When Sb_Si in HfRu2Si (Fm-3m) is calculated with HSE06, the ε(+/0) − Ev is 0.84 eV and the Ec − ε(+/0) is 0.00 eV. When Li_Mg in clinoenstatite (magnesium metasilicate) (4e site (0.24, 0.01, 0.46)) is calculated with HSE06 (remark: further charges may be stable), the ε(+/0) − Ev is 0.37 eV, the Ec − ε(+/0) is 6.37 eV, the ε(0/-) − Ev is 1.05 eV and the Ec − ε(0/-) is 5.69 eV. We ran HSE06 on the Y_Zr–Y_Zr pair in m-zirconium dioxide (remark: the host may rearrange around Y_Zr–Y_Zr(+2); the host may rearrange around Y_Zr–Y_Zr(+1)) and found that its ε(2+/+) − Ev is 0.27 eV and its Ec − ε(2+/+) is 4.94 eV. We ran r2SCAN on the F_O–O_i pair in ferroelectric orthorhombic hafnia (remark: the host may rearrange around F_O–O_i(+1); F_O–O_i(-1) has rearranged away from the named sites) and found that its ε(+/-) − Ev is 1.06 eV. When H_i in CsSbPo2 (P2_1/c) is calculated with DD-RSH-CAM, the ε(+/-) − Ev is 0.55 eV and the Ec − ε(+/-) is 0.29 eV. We ran HSE06 on Mg_i in hexagonal rubidium magnesium fluoride (remark: further charges may be stable) and found that its ε(2+/+) − Ev is 6.84 eV, its Ec − ε(2+/+) is 2.46 eV, its ε(+/0) − Ev is 7.98 eV and its Ec − ε(+/0) is 1.32 eV. When C_O in potassium beryllium phosphate (Pna2_1) (4a (0.01, 0.59, 0.01)) is calculated with HSE06, the ε(2+/+) − Ev is 1.69 eV, the Ec − ε(2+/+) is 5.52 eV, the ε(+/0) − Ev is 3.96 eV, the Ec − ε(+/0) is 3.24 eV, the ε(0/-) − Ev is 4.51 eV and the Ec − ε(0/-) is 2.70 eV. When the C_Al–La_Al pair in alpha-aluminum oxide (R-3c) is calculated with PBE0 (remark: C_Al–La_Al(+3) may not be converged; the host may rearrange around C_Al–La_Al(+3)), the ε(3+/2+) − Ev is 0.48 eV. We ran HSE06 on Nb_W in WYN3 (P2_1/m) (remark: further charges may be stable) and found that its ε(3+/-) − Ev is 0.62 eV and its Ec − ε(3+/-) is 1.77 eV. We ran PBE0 on P on Si's site next to interstitial H in β-Si3N4 (P63/m) (remark: some electrons of P_Si–H_i(-4) may be the host's own; P_Si–H_i(-4) may not be converged) and found that its ε(2-/4-) − Ev is 5.72 eV. We ran HSE06 on Pd_Bi in ZrPdBi2O6 (C2) and found that its ε(0/-) − Ev is 0.26 eV, its Ec − ε(0/-) is 2.35 eV, its ε(-/2-) − Ev is 0.92 eV, its Ec − ε(-/2-) is 1.70 eV, its ε(2-/3-) − Ev is 2.44 eV and its Ec − ε(2-/3-) is 0.18 eV. We ran r2SCAN with HSE06 band edges on Ag_i in Ag3NSeO3 (R3c) and found that its ε(+/0) − Ev is 1.77 eV and its Ec − ε(+/0) is 0.08 eV.